- CdHgSTe (P3m1), +2% biaxial strain parallel to (0001): PW91 atomic volume 32.1 Å³ per atom